First-principles data

[optB88-vdW//r2SCAN+rVV10] wz-CoO(0001) with 5.7 bridging OH nm⁻², as a model of the native oxide on cobalt, HfI4 adsorbed, 1.40 nm² surface unit cell (remark: not checked against measurements; includes a rearrangement of the surface; this method nearly closes the oxide's gap): adsorption energy of the intact molecule, negative when bound = -3.87 eV
[optB88-vdW//r2SCAN+rVV10] α-cristobalite SiO₂(101) surface with 4.9 Cl atoms per nm², reaction Cl* + RuO4 → RuO4Cl* (bound by one of its O in the place of that Cl), 1.63 nm² surface unit cell (remark: r2SCAN+rVV10 missed its lab check on barriers): activation energy E_a referenced to the adsorbed state = 1.34 eV, transition-state level, with the zero of energy at the separated reactants = 0.91 eV
[r2SCAN+rVV10] clean W(110) surface, reaction WOCl4 → WOCl3* + Cl* at a full inhibitor layer of butanethiol (bound by BuSH → C4H9S* + ½ H2; 6.1 per nm²), less one molecule per cell,, 1.48 nm² surface unit cell (remark: its electronic state is in doubt; the inhibitors move aside, over an unknown barrier; the reference layer relaxed to a lower form): Bader charge of the reacting Cl atom at the transition state = -0.62 e
[r2SCAN+rVV10] hydroxylated m-HfO₂(-111) (2.3 terminal OH/nm², 2.3 bridging OH/nm²), reaction [C6H6N]* + MoCl5 → Cl* + [C6H6N]MoCl4 at a full inhibitor layer of aniline (bound by aniline + OH* → C6H6N* + H2O; 4.6 per nm²), 1.31 nm² surface unit cell (remark: not checked against measurements; a higher saddle may lie on the way; an unconfirmed saddle): transition-state level, with the zero of energy at the separated reactants = 2.19 eV, activation energy E_a referenced to the adsorbed state = 2.86 eV